Simulation summary

We ran r2SCAN on HSE06 geometries on Al at the Sn position in rutile O2Sn (P42/mnm) (charge 0, spin 1/2, about C2v symmetry, nucleus: Sn with 6 O at 2.06 to 2.09 Å, 4.86 Å from the atom with the most spin, mean of 4 alike) (remark: the isotropic part lacks core polarization) and found that its isotropic ¹¹⁹Sn hyperfine coupling constant A_iso is 17.3 MHz and its anisotropic part (A∥ − a)/2 of the ¹¹⁹Sn hyperfine interaction is -0.43 MHz.